r²SCAN+rVV10 gives tetragonal InNi2Sc2 in P4/mbm an intermediate-to-maximum principal plasma frequency ratio of 0.58, a fraction of incident solar radiation absorbed by a flat surface of 38 %, a visible light transmittance of a film 10 nm thick of 26 %, a quasi-static Q_LSPR (−ε1/ε2) at 633 nm of 0.18, a spectral reflectance at 633 nm of 57 % and a polarization contrast in reflectance at 633 nm of 1 points.